Computed values

cubic ordered InP0.25As0.75 [P-43m] | PBEsol | lowest optical phonon at the zone centre (negative if imaginary): 50.41 cm⁻¹